C₃Ta₅Ti (space group P3m1, no. 156) was studied in r2SCAN meta-GGA, where its electronic DOS in a window of about ±0.2 eV centered on the Fermi energy equals 0.419 states/eV per atom.

Within HSEsol, RuTa₂ (space group I4/mcm, no. 140) is found to have an electronic DOS in a window of about ±0.2 eV centered on the Fermi energy of 0.670 states/eV per atom.

Within r2SCAN meta-GGA, RhTa (space group P4/mmm, no. 123) is found to have an electronic DOS in a window of about ±0.2 eV centered on the Fermi energy of 0.732 states/eV per atom, a Fermi-surface average of v_F of 6.340 10⁵ m/s, a G_Hill of 87.33 GPa, a Hill-averaged Young's modulus of 235.3 GPa, an elastic constant C11 of 406.2 GPa and an elastic constant C12 of 159.7 GPa.

Au₂Ti₃W₃ (space group R32, no. 155) was studied in HISS, where its electronic DOS in a window of about ±0.2 eV centered on the Fermi energy equals 0.584 states/eV per atom.

Al₃Ir₂Sc (space group P6/mmm, no. 191) was studied in LAK, where its electronic DOS in a window of about ±0.2 eV centered on the Fermi energy equals 0.586 states/eV per atom.

Within mBEEF, W2AgRh (space group Pmm2) is found to have an electronic DOS in a window of about ±0.2 eV centered on the Fermi energy of 0.665 states/eV per atom and a Fermi-surface average of v_F of 4.146 10⁵ m/s.

Within HISS, MoZr₅ (space group C2/m, no. 12) is found to have an electronic DOS in a window of about ±0.2 eV centered on the Fermi energy of 0.818 states/eV per atom.

Within optB88-vdW, Al₄GePt (space group P4/mmm, no. 123) is found to have an electronic DOS in a window of about ±0.2 eV centered on the Fermi energy of 0.247 states/eV per atom.

As₂BaLu₂ (space group I4/mmm, no. 139) (in the BaSc₂As₂ lattice) was studied in HSE06 hybrid DFT, where its electronic DOS in a window of about ±0.2 eV centered on the Fermi energy equals 0.656 states/eV per atom.

Within DFT (PBEsol), Al₂AuNiTi₂ (space group P6̄m2, no. 187) is found to have an electronic DOS in a window of about ±0.2 eV centered on the Fermi energy of 0.882 states/eV per atom, a G_Hill of 59.30 GPa, a Hill-averaged Young's modulus of 156.6 GPa, an elastic constant C11 of 265.1 GPa, an elastic constant C12 of 117.9 GPa and an elastic constant C13 of 96.40 GPa.

Within DFT-LDA, B19 MoIr (space group Pmma) is found to have an electronic DOS in a window of about ±0.2 eV centered on the Fermi energy of 0.674 states/eV per atom and a Fermi-surface average of v_F of 5.745 10⁵ m/s.

Within MS-PBEl, AlMgZr₂ (space group Cmmm, no. 65) is found to have an electronic DOS in a window of about ±0.2 eV centered on the Fermi energy of 0.780 states/eV per atom.